- model SiOCH: methylated a-SiO2, 2.8 Si-CH3 nm⁻², 1.4 OH nm⁻², bis(1-dimethylamino-2-propoxo)nickel adsorbed, slab cell with a surface area of 1.45 nm²: transition-state theory on rev-vdW-DF2//r2SCAN+rVV10 (remark: not checked against measurements; one patch of a glass that a learned potential made; the slab may have a lower form) Arrhenius activation energy for molecular desorption (250 °C) 1.12 eV, log10 of the first-order rate constant for molecular desorption in s⁻¹ at 150 °C 5.5, log10 of the first-order rate constant for molecular desorption in s⁻¹ at 250 °C 8.0, log10 of the first-order rate constant for molecular desorption in s⁻¹ at 350 °C 9.7, log10 of the first-order rate constant for molecular desorption in s⁻¹ at 450 °C 11.0
- chlorinated monoclinic HfO2(-111), with 2.3 terminal Cl and 6.9 bridging Cl per nm², MoF6 adsorbed, 1.31 nm² cell, gas at 10 Pa: transition-state theory on HSE06-D3(BJ)//r2SCAN+rVV10 (remark: not checked against measurements; includes the strain of a crowded layer) log10 of the equilibrium fractional coverage of the molecular (non-dissociated) precursor state at 250 °C, ignoring its reactions -8.2
- TiN(111), with a full layer of O in the places of the next N, and H on one O in three, reaction C5H13O3Si* + H2 → C5H14O3Si + H* at a full inhibitor layer of trimethoxy(propyl)silane (bound by Si(nPr)(OMe)3 + H* → SiC5H13O2* + CH4O; 1.8 per nm²), 1.62 nm² cell, gas at 10 Pa: transition-state theory on r2SCAN+rVV10 (remark: this method missed its lab check on layers' densities and losses) Arrhenius activation energy of the reaction from the adsorbed state at 250 °C 2.52 eV, base-10 logarithm of the Arrhenius A factor for reaction from the adsorbed precursor state in s⁻¹ at 250 °C 10.6, log10 of the first-order rate constant for reaction of the adsorbed species, in s⁻¹, at 250 °C -13.7, log10 kr (reverse reaction, kr in s⁻¹) at 250 °C 1.9, Arrhenius activation energy for desorption of the gaseous product at 250 °C 1.15 eV, lg(A/s⁻¹), desorption of the gaseous product, T = 250 °C 19.6
- bare tungsten(110), reaction C6H6N* + H2O → aniline + OH* at a full inhibitor layer of aniline (bound by aniline → C6H6N* + ½ H2; 2.7 per nm²), lateral cell area 1.48 nm², under 10 Pa of gas: transition-state theory on rev-vdW-DF2//r2SCAN+rVV10 (remark: r2SCAN+rVV10 missed its lab check on layers' densities and losses) Arrhenius activation energy of the reaction from the adsorbed state at 250 °C 0.36 eV, log10 of the first-order rate constant for reaction of the adsorbed species, in s⁻¹, at 250 °C 7.6, log10 kr (reverse reaction, kr in s⁻¹) at 250 °C 5.4, Arrhenius activation energy for desorption of the gaseous product at 250 °C 2.30 eV, base-10 logarithm of the product desorption rate constant in s⁻¹ at 250 °C -2.3, lg of the reactive collision probability at the surface at 250 °C -12.9